First-principles data

Ir3CuAl6 (P3m1)
functional: LAK
density of states within about 0.2 eV of the Fermi level: 0.378 states/eV per atom

MgCd2SnO4 (Imm2), at 10 GPa
functional: BEEF-vdW
density of states within about 0.2 eV of the Fermi level: 0.089 states/eV per atom

Sc2FeAl4Sn2 (I4/mmm)
functional: AM05
density of states within about 0.2 eV of the Fermi level: 0.334 states/eV per atom

Fe7InN2 (Fm-3m)
functional: DFT (LDA)
density of states within about 0.2 eV of the Fermi level: 1.110 states/eV per atom
spin polarisation near the Fermi level: -17.04 %
largest spin moment on one atom: 2.930 μB

HfSTe (P21/m)
functional: rev-vdW-DF2
density of states within about 0.2 eV of the Fermi level: 0.124 states/eV per atom
energy relative to the R-3m structure: -3.12 meV/atom

Pb2HgSSe2 (I4mm)
functional: vdW-DF-cx
density of states within about 0.2 eV of the Fermi level: 0.132 states/eV per atom

elemental bismuth-IV, under uniaxial strain of +4.5% in the [001] direction
functional: optPBE-vdW
remark: doubtful
density of states within about 0.2 eV of the Fermi level: 0.605 states/eV per atom

WNi7 (Fm-3m)
functional: DFT-HSE06
remark: doubtful: the run may have ended in a false, metastable or unconverged electronic or spin state
density of states within about 0.2 eV of the Fermi level: 0.525 states/eV per atom
spin polarisation near the Fermi level: -24.43 %
largest spin moment on one atom: 1.167 μB

Ti4CoCu (P4/mmm), cell parameters taken from Ti4CoAg
functional: DFT-PBEsol
density of states within about 0.2 eV of the Fermi level: 0.703 states/eV per atom
spin polarisation near the Fermi level: 3.36 %
largest spin moment on one atom: 0.416 μB
magnetocrystalline anisotropy (positive for an easy axis): 0.000 meV/atom
magnetocrystalline anisotropy per volume (positive for an easy axis): -0.004 MJ/m³
orbital moment of the most magnetic element: 0.014 μB

Sn2Ge3Se3Te2 (R-3m)
functional: DFT-PBEsol
density of states within about 0.2 eV of the Fermi level: 0.037 states/eV per atom

LaFeIrSn2 (I-4m2)
functional: MS-PBEl
remark: not the ground state
density of states within about 0.2 eV of the Fermi level: 0.598 states/eV per atom
spin polarisation near the Fermi level: 16.67 %
largest spin moment on one atom: 2.597 μB

TiSiGe (Fdd2), under uniaxial strain of +1% in the [100] direction
functional: DFT-r2SCAN
density of states within about 0.2 eV of the Fermi level: 0.339 states/eV per atom
uniaxial stress, positive in tension: 2.379 GPa

Hf2MnCo3 (R-3m), -1.5% biaxial strain in the (0001) plane
functional: PBEsol+SOC
density of states within about 0.2 eV of the Fermi level: 1.157 states/eV per atom
largest spin moment on one atom: 1.701 μB
largest orbital moment on one atom, in size: 0.015 μB

MnScSb2 (P-3m1)
functional: HSE12
density of states within about 0.2 eV of the Fermi level: 0.328 states/eV per atom
spin polarisation near the Fermi level: 76.13 %
largest spin moment on one atom: 4.481 μB

Pt4Te (P-42_1c)
functional: DFT-HSE06
remark: doubtful: the average over energy may be far from the value at the Fermi level itself, and can even change the other way
density of states within about 0.2 eV of the Fermi level: 0.351 states/eV per atom

Fe3GeO4 (I-42m)
functional: DFT-r2SCAN
remark: not the ground state
density of states within about 0.2 eV of the Fermi level: 0.359 states/eV per atom
spin polarisation near the Fermi level: -100 %
largest spin moment on one atom: 3.609 μB

Zr2TiBi (Cmcm), under uniaxial strain of -0.75% in the [001] direction
functional: DFT-r2SCAN
density of states within about 0.2 eV of the Fermi level: 0.993 states/eV per atom

ScRh4In3 (Pmmm)
functional: DFT-r2SCAN
density of states within about 0.2 eV of the Fermi level: 0.278 states/eV per atom

CuAl2-type dimolybdenum boride
functional: DFT-r2SCAN
density of states within about 0.2 eV of the Fermi level: 0.648 states/eV per atom

SrPd2In (Pmma), +1% biaxial strain in the (001) plane
functional: DFT-PBEsol
density of states within about 0.2 eV of the Fermi level: 0.414 states/eV per atom
energy relative to the unstrained cell: 1.835 meV/atom
mean in-plane stress, positive in tension: 1.328 GPa

Cs2BiF6 (Fm-3m)
functional: DFT-r2SCAN
remark: doubtful: the average over energy may be far from the value at the Fermi level itself, and can even change the other way
density of states within about 0.2 eV of the Fermi level: 0.544 states/eV per atom

Cu6Sn (R-3m), +0.75% (10-10) biaxial strain
functional: DFT-r2SCAN
density of states within about 0.2 eV of the Fermi level: 0.284 states/eV per atom
energy relative to the unstrained cell: 0.630 meV/atom
mean in-plane stress, positive in tension: 0.811 GPa

Cd3PbS3Se (P4/mmm), cell parameters taken from Cd3HgS3Se
functional: TM
density of states within about 0.2 eV of the Fermi level: 0.128 states/eV per atom

ScNi2Cd (Fm-3m)
functional: DFT (LDA)
density of states within about 0.2 eV of the Fermi level: 0.703 states/eV per atom
mean Fermi velocity: 4.687 10⁵ m/s
shear modulus (Hill average): 41.81 GPa
Young's modulus (Hill average): 115.5 GPa
elastic constant C11: 179.8 GPa
elastic constant C12: 152.0 GPa